DFT results

Formula  Space group  Case  Theory  Distance between Gd and its nearest neighbor Te in the 0 charge state [angstrom]  Gd displacement from the ideal lattice site, charge state 0 [angstrom]
BiSbTe₃  P2/m  gadolinium substitutional on antimony (GdSb), atomically ordered alloy  HSE06 hybrid DFT  3.11  0.10